Computed values

Formula	Symmetry	Case	expt.	Method	Remark	Surface energy [J/m²]
(100) In₇Pd₂Ca surface	I4/mmm, #139	slab thickness = 4.6 Å	-	PET-OMat-S (machine-learned potential)	-	0.6
(112̄0) hcp Sn surface	-	slab thickness = 10.1 Å	Sn (I41/amd): mean surface energy 0.685 J/m² (solid-vapour, at the melting point)	HSE03+SOC	doubtful: it includes the strain energy of another functional's geometry	0.4
(010) MoNb₂HfC₄ surface	C2/m, #12	slab thickness = 4.7 Å	-	HSE12s	doubtful: it includes the strain energy of another functional's geometry	3.4
Hf4TiN5	I4/m	(100) surface, 3.5 Å film	-	PET-OMAD-S (machine-learned potential)	-	2.1
(112̄0) GaAuSc surface	P6₃/mmc, #194	slab thickness = 6.6 Å	-	PET-OMat-S (machine-learned potential)	-	1.3
(112̄0) Cu₂NiCo₄ surface	R3̄m, #166	slab thickness = 6.2 Å	-	EAM (force field)	-	2.1
(001) TaTiB₃ surface	Cmcm, #63	slab thickness = 7.7 Å	-	HSE06	doubtful: it includes the strain energy of another functional's geometry	4.0
(112̄0) AgPdLaMg surface	R3m, #160	slab thickness = 7.0 Å	-	PET-OMAD-S (machine-learned potential)	-	0.8
(101̄0) ZnNi₂PdSc₄ surface	R3̄m, #166	slab thickness = 6.5 Å	-	vdW-DF2	doubtful: it includes the strain energy of another functional's geometry	1.1
(010) Sc₃AsSe₂ surface	C2/m, #12	slab thickness = 5.7 Å	-	vdW-DF2	doubtful: it includes the strain energy of another functional's geometry	1.1
(010) SnNaF₂Br surface	P2₁/m, #11	slab thickness = 6.1 Å	-	HSE06	doubtful: it includes the strain energy of another functional's geometry	0.2
(001) Cu₂Pd surface	I4/mmm, #139	slab thickness = 13.4 Å	-	vdW-DF-cx	doubtful: it includes the strain energy of another functional's geometry	2.2
MgZr3Pt2PdAl2	Amm2	(010) surface, 12.4 Å film	-	PBEsol	-	2.2
(112̄0) Al₂B₂P₃Sb surface	R3m, #160	slab thickness = 3.7 Å	-	LDA	doubtful: it includes the strain energy of another functional's geometry	0.8
(110) AgPtZrMg surface	F4̄3m, #216	slab thickness = 7.0 Å	-	EAM (force field)	-	1.3
(100) GaNi₂La₂ surface	P4/mbm, #127	slab thickness = 7.2 Å	-	HSE06	doubtful: it includes the strain energy of another functional's geometry	1.1
(101) AuPd₄Nb₅ surface	P4/mmm, #123	slab thickness = 11.1 Å	-	GAM	doubtful: it includes the strain energy of another functional's geometry	2.3
BaZn2AlSn	I4mm	(100) surface, 9.2 Å film	-	HSE12+SOC	doubtful: it includes the strain energy of another functional's geometry	0.8
(010) Cu₂Au₄Ba₃ surface	C2/m, #12	slab thickness = 9.2 Å	-	HSE06	doubtful: it includes the strain energy of another functional's geometry	0.6
(112̄0) Cu₂YLaSi₂ surface	P3̄m1, #164	slab thickness = 8.3 Å	-	MS-PBEl	doubtful: it includes the strain energy of another functional's geometry	1.4
Sr3SSe2	P-3m1	(11-20) surface, 8.7 Å film	-	PBEsol	-	0.8
(0001) Ga₃Fe₂ surface	P3̄m1, #164	slab thickness = 9.8 Å	-	HSE06	doubtful: it includes the strain energy of another functional's geometry	1.6
Nb8Co	I4/mmm	(100) surface, 19.2 Å film	-	PET-OMat-S (machine-learned potential)	-	2.4
Sr6S5Se	C2/m	(010) surface, 19.1 Å film	-	r2SCAN	-	0.9
(010) Mo₃GeSi₅ surface	Imm2, #44	slab thickness = 19.3 Å	-	LDA	doubtful: it includes the strain energy of another functional's geometry	3.1
(110) ZnAgYLa surface	F4̄3m, #216	slab thickness = 15.5 Å	-	PBEsol	-	1.0
(110) ZnNiY₂ surface	Fm3̄m, #225	slab thickness = 9.7 Å	-	r2SCAN	-	1.1
(100) Al₃YO₆ surface	C2/c, #15	slab thickness = 9.6 Å	-	MACE-MPA-0+D3(BJ) (machine-learned potential)	-	2.2
(112̄0) Zn₂Au₂MgSr surface	P3̄m1, #164	slab thickness = 6.7 Å	-	r2SCAN	-	1.0
(001) θ-Al₂O₃ surface	C2/m, #12	slab thickness = 10.9 Å	Al2O3 (phase not stated): mean surface energy 0.905 J/m² (polycrystal)	PBEsol	-	1.7
(001) AgBaSi surface	P2₁3, #198	slab thickness = 10.2 Å	-	PBEsol	-	0.8
(010) NbScO₄ surface	C2/c, #15	slab thickness = 10.5 Å	-	GAM	doubtful: it includes the strain energy of another functional's geometry	0.6